DFT results

At the r2SCAN+rVV10 level, a 6-atom Rh cluster on bare RuO2(110) (unreacted with the surface) (remark: this method missed its lab check; the slab's magnetism may be an artefact) shows an energy of the heaped or upright form less the flat-lying form of 0.17 eV.

At the r2SCAN+rVV10 level, the etch step (*Si)3Si(CH3) + H2O(g) + H2O(g) → (*Si)2Si(CH3)(OH) + *SiH + H2O(g) (H2O breaking the Si-Si back bond, with a second H2O as the proton's relay) on CH$_{3}$-terminated Si(111) (one CH$_{3}$ per top-layer Si) (1.15 nm² surface cell) (remark: its k-points omit Γ, so the gap may be too wide) shows a highest occupied level of the slab relative to the vacuum level before reaction of -4.10 eV, a slab conduction band minimum (CBM) including surface states, relative to vacuum, before reaction of -2.71 eV, a highest occupied energy level of the slab relative to vacuum after the reaction step and removal of any gaseous product of -4.33 eV and a bottom of the slab's unoccupied states relative to vacuum at the end of the step, with any evolved gas removed of -2.88 eV.

At the r2SCAN + Boltzmann transport with a constant relaxation time level, NiSb$_{2}$ (#58) (geometry optimized at the r²SCAN level, axis convention c < a < b) (remark: this method missed its lab check on Hall coefficients for a constant mean free path; the mean Hall coefficient's sign depends on the scattering that is assumed) shows a weak-field ordinary Hall coefficient at 295 K with the magnetic field along the a axis of 1.73 ×10⁻¹⁰ m³/C, an ordinary Hall effect (OHE) coefficient in a weak b-axis magnetic field at 295 K (negative for electrons) of 2.88 ×10⁻¹⁰ m³/C, a 295 K low-field ordinary Hall coefficient (B along c, electrons negative, holes positive) of -0.381 ×10⁻¹⁰ m³/C and an orientationally averaged weak-field ordinary Hall coefficient at 295 K of 1.41 ×10⁻¹⁰ m³/C.

According to DFT-r2SCAN, an O atom (bonded to 1 In, 1 Ga and 2 Zn at 1.86 to 2.44 Å) in amorphous indium gallium zinc oxide with an atomic ratio of In:Ga:Zn = 1:3:6 (defect-free, melt-quenched sample 3) (remark: such values missed their lab check; a learned potential made the glass) has a ¹⁷O C_Q of -2.11 MHz and an asymmetry η$_{Q}$ of the quadrupole coupling tensor of 0.45.

At the rev-vdW-DF2//r2SCAN+rVV10 level, the reaction Hf(MeCp)2Me(OMe) → C14H19HfO* + H* (by C-H scission; Hf(MeCp)2Me(OMe) = methoxo(methyl)bis(methylcyclopentadienyl)hafnium) at a full inhibitor layer of acetic acid (bound by AcOH → C2H3O2* + ½ H2; 7.6 per nm²) on clean (0001) facet of Ru (1.57 nm² supercell) (remark: not checked against measurements; from a constrained structure, not a true saddle; the inhibitors move aside, over an unknown barrier) shows an energy of the transition state with respect to the separated reactants of 4.07 eV, an E$_{TS}$ − E$_{IS}$, with the adsorbed state as initial state (IS) of 4.56 eV and an increase in TS energy caused by the inhibitor, relative to the uninhibited surface, each at its best site of 5.80 eV.

According to optB88-vdW//rev-vdW-DF2, the reaction CNH2* → NH2* + C* on Si-terminated hexagonal MoSi2(10-11) (remark: the same calculation in rev-vdW-DF2 missed its lab check) has an E$_{a}$ from the adsorbed reactant of 1.29 eV.

At the RPBE//r2SCAN+rVV10 level, butanethiol adsorbed on bare TiN(100) surface (1.16 nm² supercell) (remark: not checked against measurements) shows a molecular adsorption energy (negative if bound) of 0.18 eV.

At the optB88-vdW//rev-vdW-DF2 level, C$_{2}$H$_{6}$* → 2 CH$_{3}$* on Si-terminated NbSi$_{2}$(10-12) (remark: not checked against measurements) shows a reaction energy with each species adsorbed separately of -0.57 eV.

At the ωB97M-V/C-PCM//B3LYP-D4 level, Si(OSiH$_{3}$)(GeH$_{3}$)$_{2}$-GeH$_{3}$ + HF$_{2}$⁻(aq) (Si–Ge cleavage, cluster model of SiGe under native oxide) (3 additional explicit H₂O, etchant at 1 mol L⁻¹, associative reaction path) (remark: this method missed its lab check) shows a Gibbs free energy of association of the separated reactants into the reactant complex at 25 °C of 44.3 kJ/mol, a free energy of TS1 with respect to the isolated reactants at 25 °C (Si–F formation with 2 H transfers) of 51.8 kJ/mol, a G$_{rel}$ of the 1st intermediate (adduct, T = 25 °C, referenced to separated reactants) of 38.4 kJ/mol, a second-intermediate free energy referenced to the free reactants (bond broken, entering group bonded to the centre, 25 °C) of 49.5 kJ/mol, a ΔG‡ of TS3 for Si–F formation with H transfer at 25 °C, measured from the separated reactants of 58.3 kJ/mol and a relative free energy ΔG of the bond-cleaved intermediate Int3 bearing a new group on the centre at 25 °C (separated reactants taken as zero) of 52.4 kJ/mol.

At the r2SCAN+rVV10 level, tricarbonyl(trimethylenemethane)ruthenium adsorbed on a full inhibitor layer of aniline (bound by aniline + OH* → C6H6N* + H2O; 4.2 per nm²) on Cu$_{2}$O(100) with 5.6 bridging OH/nm² (model of native copper oxide) (1.43 nm² supercell) shows a nearest-neighbor distance from the molecule's O to inhibitor H of 2.63 Å, a Ru height of the precursor above the pristine layer's top heavy atom of 2.7 Å and a Bader charge of the adsorbate of -0.02 e.

At the r2SCAN-D4//PBE0-D3(BJ) level, the gas-phase reaction InH2(vinyl) → InH + C2H4 (remark: not checked against measurements) shows a ΔH‡_298K for a single step of 199.9 kJ/mol.

At the rev-vdW-DF2//r2SCAN+rVV10 level, the reaction Hf(OiPr)4 → C12H27HfO4* + H* (by C-H scission; Hf(OiPr)4 = tetraisopropoxohafnium) at a full inhibitor layer of acetic acid (bound by AcOH → C2H3O2* + ½ H2; 7.4 per nm²), less one molecule per cell, on clean (110) facet of W (1.48 nm² supercell) (remark: not checked against measurements) shows an energy of the transition state with respect to the separated reactants of 2.02 eV, an E$_{TS}$ − E$_{IS}$, with the adsorbed state as initial state (IS) of 2.66 eV, an increase in TS energy caused by the inhibitor, relative to the uninhibited surface, each at its best site of 4.78 eV and a ΔE$_{rxn}$ (separated reactants → adsorbed products) of 1.77 eV.

According to harmonic transition-state theory on RPBE//rev-vdW-DF2, the reaction AlH2(iPr-amd)* → AlH2* + iPr-amd* on Al/Co-terminated CoAl(110) (iPr-amd: N,N'-diisopropylacetamidinate) (remark: only an estimate, as no saddle converged; further bonds break past the saddle) has a log10 k$_{fwd}$ (s⁻¹) at 200 °C of -24.8, a log10 k$_{fwd}$ (s⁻¹) at 300 °C of -18.2, a log10 k$_{fwd}$ (s⁻¹) at 400 °C of -13.5, a lg(k$_{rev}$/s⁻¹) at 300 °C, site-normalised, unit coverages of 3.3 and a log10 γ at 300 °C, γ = reaction probability per gas-surface collision of -14.8.

At the rev-vdW-DF2 level, solid Ga2(C6H12NO)2(Me)4 (C6H12NO has SMILES CC([O-])=NC(C)(C)C) (molecular crystal, space group P-1, hypothetical packing copied from the Al analogue) (remark: this method missed its lab check on differences between like compounds; melting and decomposition are ignored; this method overstates metal-organics' vapor pressures, on average over tenfold; a free molecule has an imaginary mode; this functional's sublimation energies depend on the pseudopotentials) shows a decimal logarithm of the saturated vapour pressure in Pa at -25 °C of -0.3, a decimal logarithm of the saturated vapour pressure in Pa at 25 °C of 2.4, a decimal logarithm of the saturated vapour pressure in Pa at 75 °C of 4.3 and a temperature for a sublimation pressure of 1 Torr of 292 K.

According to HSE06 on r2SCAN geometries, an O atom (neighbours Ga at 1.85 Å (which has 3 O), Zn at 2.02 Å (4 O), In at 2.20 Å (5 O), Zn at 2.29 Å (4 O); 2.61 Å from the defect) at an O vacancy (charge +1; the missing O was bonded to 1 In, 1 Ga and 1 Zn; nearest metals Ga at 1.9 Å, Zn at 2.3 Å, In at 2.5 Å, Zn at 3.2 Å and In at 3.4 Å) in non-crystalline InGaZnO$_{4}$ (remark: a learned potential made the glass; it may ionize in a larger cell; this form is never the stable one in HSE06) has a N$_{s}$↑ − N$_{s}$↓ in the atom's PAW sphere of 0.009 electrons and a p-orbital spin population in the atom's PAW sphere of 0.046 electrons.

According to r2SCAN-D4//ωB97X-D3(BJ), the dissociative attachment process e + HfOI → I⁻ + HfO in the gas phase (remark: not checked against measurements) has a thermochemical threshold E$_{th}$(0 K) of 0.28 eV.